Simulation summary

Task: estimate the r²SCAN, of the electrons alone, at long wavelengths result for Ba2BiBr (R-3m).
Answer: optical birefringence 0.285 and optical index n 2.582